Simulation summary

rhombohedral CdHfO3 (cadmium hafnate) [R3c, #161] / r2SCAN meta-GGA / formation energy: -2.76 eV/atom
monoclinic InGa2Al2Sb5 [Cm, #8] / PET-OMat-S (machine-learned potential) / formation energy: -0.13 eV/atom